Simulation summary

compound, symmetry, case, method, remark, result
diamond cubic Si, Fd-3m, "Sn on Si's site next to interstitial H, net spin 0 μB at charge +1 and 1 μB at charge 0, in a metastable form at charge 0", r2SCAN, "one charge is never the lowest (negative U); such barriers missed their lab check, and real ones can be far lower", classical capture barrier from the configuration-coordinate curves (electron capture at charge +1) 0.00 eV; Marcus capture barrier (electron capture at charge +1) 0.00 eV
InGaZnO4, P2/m, "N on O's site, with its cations ordered, on the O site with 3 In + 1 Zn neighbours at a mean 2.12 Å, net spin 1 μB at charge +4 and 2 μB at charge +3, in a metastable form at charge +3", DD-r2SCAN, "it has rearranged away from the named sites; one charge is never the lowest (negative U); an unsure charge correction; such barriers missed their lab check, and real ones can be far lower", classical capture barrier from the configuration-coordinate curves (hole capture at charge +3) 0.82 eV
m-hafnium oxide, -, "complex of N in an interstitial position and H in an interstitial position, net spin moment: 0 μB for charge +2, 1 μB for charge +1, metastable defect configuration for charge +2", DD-r2SCAN, "a lower electronic state was found; one charge is never the lowest (negative U); one vibration describes it poorly; the host also self-traps holes; such barriers missed their lab check, and real ones can be far lower", classical capture barrier from the configuration-coordinate curves (hole capture at charge +1) 0.00 eV
beta-Si3N4, P63/m, "P on Si's site next to interstitial H, net spin 0 μB at charge +2 and 1 μB at charge +1, in a metastable form at charge +2", HISS, "a lower electronic state was found; it has rearranged away from the named sites; one charge is never the lowest (negative U); the pair isn't bound at some charges; the carrier changes its orbital on the way; one vibration describes it poorly; such barriers missed their lab check, and real ones can be far lower", classical capture barrier from the configuration-coordinate curves (hole capture at charge +1) 0.24 eV
β-gallium oxide, -, "As substituting for O, O site with Ga coordination number 3 and average bond distance 1.91 Å, supercell moment 1 μB for charge 0, 0 μB for charge -1", DD-r2SCAN, "one charge is never the lowest (negative U); such barriers missed their lab check, and real ones can be far lower", classical capture barrier from the configuration-coordinate curves (electron capture at charge 0) 0.11 eV; Marcus capture barrier (electron capture at charge 0) 0.11 eV
corundum (alumina), -, "Fe substituting for Al, total magnetic moment 3 μB for q = +2 and 2 μB for q = +1", r2SCAN, "such barriers missed their lab check, and real ones can be far lower", classical capture barrier from the configuration-coordinate curves (hole capture at charge +1) 0.05 eV; Marcus capture barrier (hole capture at charge +1) 0.05 eV
HZO, Pc, "Ga substituting for Hf, net spin moment: 2 μB for charge +1, 1 μB for charge 0, metastable defect configuration for charge +1", DD-r2SCAN, "the same atoms are lower as another defect; the host also self-traps holes; from an extrapolated curve; such barriers missed their lab check, and real ones can be far lower", classical capture barrier from the configuration-coordinate curves (hole capture at charge 0) 0.02 eV; Marcus capture barrier (hole capture at charge 0) 0.02 eV
quartz (silica), P3₂21, "C substituting for Si, total magnetic moment 1 μB for q = -1 and 0 μB for q = -2", HSE06, "it has rearranged away from the named sites; one charge is never the lowest (negative U); the same atoms are lower as another defect; a lower electronic state was found; such barriers missed their lab check, and real ones can be far lower", classical capture barrier from the configuration-coordinate curves (electron capture at charge -1) 0.33 eV; Marcus capture barrier (electron capture at charge -1) 0.29 eV
wurtzite gallium nitride, P6₃mc, "Ag substituting for Ga, net spin moment: 1 μB for charge -1, 0 μB for charge -2, metastable defect configuration for charge -1", HISS, "such barriers missed their lab check, and real ones can be far lower", classical capture barrier from the configuration-coordinate curves (electron capture at charge -1) 0.91 eV; Marcus capture barrier (electron capture at charge -1) 1.00 eV; Marcus capture barrier (hole capture at charge -2) 1.29 eV
4H-silicon carbide, -, "Pd substituting for Si, hexagonal Si site, spin moment 2 μB in charge state 0 and 3 μB in charge state -1", HSE06, "such barriers missed their lab check, and real ones can be far lower", classical capture barrier from the configuration-coordinate curves (electron capture at charge 0) 1.40 eV; Marcus capture barrier (electron capture at charge 0) 1.62 eV; Marcus capture barrier (hole capture at charge -1) 1.30 eV
germanium-I, -, "Bi–vacancy pair, total magnetic moment 2 μB for q = -1 and 1 μB for q = -2", HISS, "the spin is unsure; from an extrapolated curve; such barriers missed their lab check, and real ones can be far lower", classical capture barrier from the configuration-coordinate curves (electron capture at charge -1) 0.30 eV; classical capture barrier from the configuration-coordinate curves (hole capture at charge -2) 0.76 eV
monoclinic zirconia, -, "Mo substituting for Zr, total magnetic moment 1 μB for q = +1 and 2 μB for q = 0", HISS, "the host also self-traps holes; from an extrapolated curve; such barriers missed their lab check, and real ones can be far lower", classical capture barrier from the configuration-coordinate curves (hole capture at charge 0) 1.06 eV